DFT results

According to RPBE on r²SCAN+rVV10 geometries, the short-circuited RuAl(001)/wz-Ga0.67Sc0.33N(0001)/RuAl(001) heterostructure with each electrode terminated by its Al plane (8 cation monolayers, alloy ordered with zigzag chains of the minor cation, misfit taken up by straining the CsCl-type RuAl, atomically abrupt interfaces, no domain walls) (remark: not checked against measurements) has an out-of-plane electric field in the film (negative if it opposes the polarization) of -1.2 MV/cm.
According to hybrid DFT (HSE06), an O vacancy in amorphous SnO2 (mean over sites, Fermi level at the conduction band minimum, against ½O2) (remark: a learned potential made the glass; not checked against measurements) has a formation energy (charge +2) of 1.57 eV.
At the harmonic transition-state theory on optB88-vdW//rev-vdW-DF2 level, AlH2(CH3)(ads) → AlH(CH3)(ads) + H(ads) on RuAl(110) with mixed Al/Ru termination (remark: the same calculation in rev-vdW-DF2 missed its lab check on barriers; a bond is so stretched that an adsorbate may be little more than its pieces) shows a log10 of the forward rate constant in s⁻¹ (200 °C) of 12.2, a log10 of the forward rate constant in s⁻¹ (300 °C) of 12.4 and a log10 of the forward rate constant in s⁻¹ (400 °C) of 12.5.
According to DFT (r2SCAN), near-interface In_Hf in an a-HfO2/a-In3GaZn2O8 stack (1.2 Å from interface 2 into the amorphous HfO2 layer, 6 O neighbours, Fermi level at the valence-band maximum of amorphous In3GaZn2O8, elemental references tetragonal In and hcp Hf) (remark: one site in one model; not checked against measurements) has a formation energy (charge +1) of 7.22 eV, a formation energy (charge 0) of 7.66 eV and a formation energy (charge -1) of 7.88 eV.
At the r²SCAN on HSE06 geometries level, the Sc_{Al}–Ca_{Al} complex in w-aluminum nitride (charge 0, spin 1/2, about C1 symmetry, nucleus: N with 4 Al at 1.85 to 1.90 Å, 2.78 Å from the atom with the most spin) (remark: in a test radical the isotropic part was over 25% off the all-electron value) shows an isotropic ¹⁴N hyperfine coupling a of 5.38 MHz and an axial ¹⁴N hyperfine coupling b (A∥ = a + 2b) of 4.06 MHz.
According to r²SCAN+rVV10, the etch step CCl4(g) → CCl3 (near the surface, with no covalent bond to it) + Cl (on 1 Ga) (CCl4 breaking its C-Cl bond) on clean GaP(110) slab (1.25 nm^2 surface supercell) (remark: not checked against measurements) has an activation barrier (from the adsorbed state) of 0.46 eV, a transition-state energy (relative to the separated reactants) of -0.02 eV, a reverse barrier of 0.28 eV and an overall barrier (largest rise from any state to a later one) of 0.46 eV.
According to DFT (r2SCAN), a Zn atom (bonded to 4 O; 3.61 Å from the defect) at an O vacancy with one H 2.1 Å away (charge -1; as H on metal; the missing O was bonded to 1 Ga and 2 Zn; the metals nearest to the vacant site are Ga at 1.5 Å, Zn at 1.6 Å, Zn at 1.9 Å, Ga at 3.3 Å and Zn at 3.4 Å) in amorphous In-Ga-Zn oxide (In:Ga:Zn = 1:1:4) (remark: not checked against measurements; a learned potential made the glass; it may ionize in a larger cell; metals trap two of the electrons, and in HSE06 such forms are almost never as stable as charge +1; without the cell's charged background, about 0.2 eV higher per unit of positive charge; with the core hole its sign may differ) has an initial-state Zn 1s binding-energy shift (relative to its element's mean in the defect-free film) of -0.31 eV and an initial-state Zn 1s binding-energy shift (relative to the same atom without the defect) of -0.04 eV.
According to DFT (r2SCAN), the H_{i}–P_{Si} complex in zircon (ZrSiO4) (charge 0, atom: P with 1 H at 1.39 Å and 4 O at 1.61 to 1.67 Å, part of the defect) has a Bader charge of P (ground state) of 3.55 e.
According to ωB97M-V//r²SCAN+rVV10, the reaction O-H* + Co(acac)3 → O-Co(acac)2* + Hacac (first ligand exchange) on SiO2(101) surface (α-cristobalite) bearing 4.9 OH/nm² as single silanols (periodic surface cell, 1.63 nm²) (remark: not checked against measurements) has an adsorption energy before reaction (negative if bound) of -1.49 eV, a reaction energy (from the separated reactants to the separated products) of 0.39 eV, a reaction energy (from the separated reactants to the adsorbed products, before desorption) of -1.28 eV and a desorption energy of the gaseous product of 1.67 eV.
At the DFT (r2SCAN) level, tetragonal (P42/nmc) ZrO2 with N on 1.56% of the anion sites and F on 1.56% of the anion sites (stress-free, Zr32O62NF cell) (remark: the same calculation in r2SCAN+rVV10 missed its lab check) shows an energy relative to the polar Pca21 phase of 34.9 meV per formula unit.
At the DFT (r2SCAN) level, an extra tantalum atom in CH2-bridged organosilicate glass (SiCOH) with a CH2 bridge fraction of 0.25 (for q = +2, averaged over cells with only the lowest-energy site of each counted) (remark: this method missed its lab check; the glass is a bond-switching model) shows a distance from Ta to its nearest atom of 1.73 Å.
At the RPBE//r²SCAN+rVV10 level, the etch step Br2(g) → Br (on 1 O) + Br (on 2 Zr), with the surface's O-Zr and Zr-O formed, and O-Zr and Zr-O parted (Br2 breaking its Br-Br bond) on adsorbate-free m-ZrO2(001) (1.07 nm^2 surface supercell) (remark: not checked against measurements; a higher saddle may lie on the way; the saddle covers only a later part of the step; the saddle covers only part of the step; the saddle may be that of another motion; the surface is metastable, as it has a lower form) shows a reverse barrier of 0.37 eV.